Computed values

Q: What does r²SCAN give for a lanthanum-on-strontium substitution (LaSr) in SrZn₂Al₆ (No. 123) (1 out of 4)?
A: The lattice parameter along the a axis is 4.101 Å, the lattice parameter c is 9.818 Å, the avg. dopant–NN distance (16 neighbors) is 3.358 Å and the relative change in mean atomic volume is -0.473 %.

Task: estimate the r²SCAN result for a boron-on-sulfur substitution (BS) in dihafnium sulfide (No. 194) (1 out of 8).
Answer: lattice parameter along the a axis 3.381 Å, lattice parameter c 11.67 Å, avg. dopant–NN distance (6 neighbors) 2.473 Å and relative change in mean atomic volume -0.671 %

Task: estimate the r²SCAN result for Zr₅Mo (No. 123).
Answer: lattice parameter along the a axis 3.352 Å and lattice parameter c 11.65 Å

Task: estimate the r²SCAN result for La₄Ag₃Au (No. 123).
Answer: lattice parameter along the a axis 3.806 Å, lattice parameter c 15.19 Å, volumetric mass density 8.126 g/cc, average distance from each atom to its closest neighbor 3.273 Å and mean Au–neighbor distance (8 nearest neighbors) 3.253 Å

Task: estimate the r²SCAN result for MgSc₂Ru₄Al (No. 123).
Answer: lattice parameter along the a axis 4.406 Å and lattice parameter c 6.251 Å

Task: estimate the r²SCAN result for Ta₄Nb₃VC₈ (No. 10).
Answer: lattice parameter along the a axis 6.280 Å, lattice parameter b 3.144 Å and lattice parameter c 8.864 Å

Q: What does r²SCAN give for TiIrGa5 (P4/mmm)?
A: The lattice parameter along the a axis is 4.163 Å and the lattice parameter c is 6.522 Å.

Q: What does GGA-PBEsol give for Y substituting for La (site 1 of 3) in La5Ru2Ga (Fmmm) (1 in 20)?
A: The lattice parameter along the a axis is 11.02 Å, the lattice parameter b is 11.03 Å, the lattice parameter c is 13.72 Å, the avg. dopant–NN distance (4 neighbors) is 3.025 Å and the relative change in mean atomic volume is -0.304 %.

Task: estimate the HSE result for a cobalt-on-magnesium substitution (CoMg) (6-fold site) in magnesium orthosilicate (No. 36) (with 5% cobalt).
Answer: lattice parameter along the a axis 2.759 Å, lattice parameter b 9.388 Å, lattice parameter c 9.358 Å, avg. dopant–NN distance (6 neighbors) 2.080 Å and relative change in mean atomic volume 0.150 %

Q: What does r²SCAN give for Au substituting for W in hexagonal WC (P-6m2) (1 in 18)?
A: The lattice parameter along the a axis is 2.925 Å, the lattice parameter c is 2.837 Å, the avg. dopant–NN distance (6 neighbors) is 2.350 Å and the relative change in mean atomic volume is 0.899 %.

Task: estimate the r²SCAN result for Ti₃Ag₄ (No. 139).
Answer: lattice parameter along the a axis 3.316 Å and lattice parameter c 21.50 Å

Q: What does r²SCAN give for a bromine-on-iodine substitution (BrI) in Rb₂MgCl₂I₂ (No. 139) (1 out of 10)?
A: The lattice parameter along the a axis is 5.125 Å, the lattice parameter c is 18.05 Å, the mean dopant–nearest-neighbour distance is 2.639 Å and the relative change in mean atomic volume is -0.781 %.

Q: What does r²SCAN give for a fluorine-on-oxygen substitution (FO) in Ca₄OCl₆ (No. 186) (1 out of 4)?
A: The lattice parameter along the a axis is 9.057 Å, the lattice parameter c is 6.875 Å, the avg. dopant–NN distance (4 neighbors) is 2.362 Å and the relative change in mean atomic volume is 0.416 %.

Q: What does GGA-PBEsol give for NiAu2 (C2/m)?
A: The lattice parameter along the a axis is 9.361 Å, the lattice parameter b is 2.828 Å, the lattice parameter c is 7.297 Å, the volumetric mass density is 16.94 g/cc, the average distance from each atom to its closest neighbor is 2.560 Å and the lattice angle β of the conventional cell is 113.2 deg.

Task: estimate the r²SCAN result for a tantalum-on-molybdenum substitution (TaMo) (site 1 of 2) in alpha-nickel molybdate (1 out of 4).
Answer: lattice parameter along the a axis 9.473 Å, lattice parameter b 8.746 Å, lattice parameter c 7.671 Å, avg. dopant–NN distance (4 neighbors) 1.900 Å and relative change in mean atomic volume -0.377 %

Task: estimate the r²SCAN result for La₂Pd₃AgP₄ (No. 21).
Answer: lattice parameter along the a axis 6.170 Å, lattice parameter b 6.183 Å and lattice parameter c 9.688 Å